Simulation summary

Sc2SnTe (R3m) by LDA => cell volume per atom 24 Å^3/atom
Zr2GeSiO8 (C2/m) by SevenNet-0+D3(BJ) (machine-learned potential) => cell volume per atom 11 Å^3/atom